Cr3Mn2Rh (space group P4/mmm) / r2SCAN / ΔE$_f$: -0.19 eV per atom
CeMg2ZnIn3 (space group Fmm2) / PBE / ΔE$_f$: -0.17 eV per atom
KVMoCl6 (space group P1) / r2SCAN+U+rVV10 / ΔE$_f$: -1.57 eV per atom
orthorhombic CoZr$_3$ (space group Cmcm), no spin / r2SCAN / ΔE$_f$: -0.13 eV per atom
rhombohedral HfCoBi$_2$O$_6$ (space group R3) / r2SCAN+U / ΔE$_f$: -2.05 eV per atom
trigonal HfTl$_2$O$_2$F$_2$ (space group P-3m1) / HSE06 / ΔE$_f$: -2.29 eV per atom
cubic Zn$_3$Li$_2$ (space group P4$_1$32) / r2SCAN / ΔE$_f$: -0.14 eV per atom
orthorhombic Mn$_2$NbScGe$_2$ (space group Pmn2$_1$) / PBE / ΔE$_f$: -0.44 eV per atom
orthorhombic LiReO$_4$ (lithium rhenate(VII)) (space group Cmcm) / r2SCAN+rVV10 / ΔE$_f$: -1.99 eV per atom; vs experiment: LiReO4 (phase not stated): formation enthalpy = -253.4 kcal/mol, or -1.831 eV/atom (298 K)
orthorhombic NiAcLaO$_4$ (space group Cmc2$_1$) / r2SCAN / ΔE$_f$: -2.95 eV per atom
spinel magnesium indate / PBEsol / ΔE$_f$: -1.93 eV per atom
monoclinic CaSrCs$_2$Br$_6$ (space group C2/m) / optB86b-vdW / ΔE$_f$: -2.07 eV per atom
cubic K$_2$SnF$_6$ (potassium hexafluorostannate(IV)) (space group Fm-3m) / PBE / ΔE$_f$: -2.70 eV per atom
K2Na2TiS4 (space group P-4) / r2SCAN / ΔE$_f$: -1.47 eV per atom
MgZn2BeTe4 (space group Pc) / r2SCAN+rVV10 / ΔE$_f$: -0.61 eV per atom
tetragonal CrCs$_3$F$_5$ (space group P4/mmm) / r2SCAN+U / ΔE$_f$: -2.87 eV per atom
monoclinic Nd$_3$(OH)$_9$·4H$_2$O (space group P2$_1$/m) / r2SCAN+rVV10 / ΔE$_f$: -1.73 eV per atom
monoclinic MnCuLiS$_2$ (space group P2/m) / PBE / ΔE$_f$: -0.72 eV per atom
tetragonal GaLiGeS$_4$ (space group I-4) / HSEsol / ΔE$_f$: -0.83 eV per atom
monoclinic Li$_2$SiO$_3$ (dilithium metasilicate) (space group C2/m) / PBE / ΔE$_f$: -2.44 eV per atom; vs experiment: Li2SiO3 (Cmc21): formation enthalpy = -1648.1 kJ/mol (298 K)
rhombohedral WMn$_3$O$_6$ (space group R3) / r2SCAN / ΔE$_f$: -2.13 eV per atom
tetragonal CoFeTiSi (space group P4/nmm) / r2SCAN / ΔE$_f$: -0.58 eV per atom
rhombohedral PtCoI$_6$ (space group R-3) / r2SCAN+U+rVV10 / ΔE$_f$: -0.11 eV per atom
tetragonal InLaSb$_2$ (space group P4/nmm) / r2SCAN / ΔE$_f$: -0.70 eV per atom
hexagonal LiKSiF$_6$ (space group P6$_3$mc) / r2SCAN0 / ΔE$_f$: -3.46 eV per atom
hexagonal Co$_{11}$Pr$_3$B$_4$ (space group P6/mmm) / PBE / ΔE$_f$: -0.25 eV per atom
tetragonal Cu$_2$BaS$_2$ (space group I4/mmm) / r2SCAN / ΔE$_f$: -1.12 eV per atom
orthorhombic K$_2$CmF$_6$ (space group Immm) / r2SCAN / ΔE$_f$: -3.38 eV per atom
LiRaIr (space group P63/mmc) / r2SCAN / ΔE$_f$: 0.08 eV per atom
Hf$_2$BTe MAX phase / r2SCAN+rVV10 / ΔE$_f$: -0.89 eV per atom
cubic MgAgF$_3$ / HSE06 / ΔE$_f$: -2.65 eV per atom
Cu2CdSe6 (space group Pnnm) / r2SCAN / ΔE$_f$: -0.22 eV per atom